Computed values

Calculations on the neutral V_Sr defect in SrNiH6 in R-3m (32-atom cell, chemical potentials of the pure elements) with TPSS (remark: doubtful: it includes the strain energy of another functional's geometry) yield an E_f of 8.7 eV.

With r²SCAN, we obtain for the neutral Se_Rh defect (6-fold site) in Rh5PdSe8 in I-4m2 (28-atom cell, chemical potentials of the pure elements) an E_f of 2.1 eV.

Calculations on the neutral Fe_i defect in ZrFe3Ge2 in P63/mmc (36-atom cell, chemical potentials of the pure elements) with MACE-MPA-0 (machine-learned potential) yield an E_f of 0.5 eV.

With optPBE-vdW, we obtain for a neutral Se interstitial in MnCr2Se4 in P-1 (28-atom cell, from the pure elements) (remark: doubtful: it includes the strain energy of another functional's geometry) an E_f of 3.6 eV.

With LDA, we obtain for the neutral Si_Ge defect in GeSi7 in Pmn21 (in the silicon-rich limit, using a cell of 32 atoms) (remark: doubtful: it includes the strain energy of another functional's geometry) an E_f of 0.1 eV.

With AM05, we obtain for the neutral Al_Ag defect in LiAgAl2S4 in I-42m (40-atom cell, chemical potentials of the pure elements) (remark: doubtful: it includes the strain energy of another functional's geometry) an E_f of 1.9 eV.

With PET-OMat-S (machine-learned potential), we obtain for the neutral Cd_Zn defect (site 2 of 3) in CdZn3Te4 in P1 (32-atom cell, chemical potentials of the pure elements) an E_f of 0.0 eV.

Calculations on the neutral V_S defect (site 1 of 3) in Ti2Pt2S3Se5 in Pm (24-atom cell, chemical potentials of the pure elements) with HSE06+D3(BJ) (remark: doubtful: it includes the strain energy of another functional's geometry) yield an E_f of 3.6 eV.

With HSE06, we obtain for the neutral As_In defect (next to 3 As and 1 P) in InAl2PAs2 in P3m1 (48-atom cell, chemical potentials of the pure elements) (remark: doubtful: it includes the strain energy of another functional's geometry) an E_f of 1.8 eV.

Calculations on the neutral V_W defect in WPt6Ag in P4/mmm (32-atom cell, chemical potentials of the pure elements) with PBEsol yield an E_f of 2.0 eV.

Calculations on a neutral Cr vacancy (next to 4 Cr and 8 Ni) in Cr3Ni5 in Cmmm (32-atom cell, Ni-rich) with r²SCAN (remark: doubtful) yield an E_f of 2.6 eV.

With PBEsol, we obtain for the neutral V_Sb defect in Sc6Sb2As3Te in C2/m (36-atom cell, chemical potentials of the pure elements) an E_f of 2.7 eV.

Calculations on the neutral Sc_Zn defect in MgSc2Zn in P4/mmm (32-atom cell, chemical potentials of the pure elements) with r²SCAN yield an E_f of 1.5 eV.

Calculations on the neutral V_Sn defect in Ba4CaSn3O12 in Im-3m (40-atom cell, chemical potentials of the pure elements) with r²SCAN (remark: doubtful: it includes the strain energy of another functional's geometry) yield an E_f of 13.0 eV.

Calculations on a neutral Ga-on-Rh antisite in TaRhCuGa in F-43m (32-atom cell, from the pure elements) with r2SCAN+D3(BJ)-ATM (remark: doubtful) yield an E_f of 2.9 eV.

Calculations on the neutral Ta_Mo defect (next to 8 Mo) in Ta3Mo5 in P4/mmm (in the tantalum-rich limit, using a cell of 32 atoms) with PBEsol yield an E_f of -0.5 eV.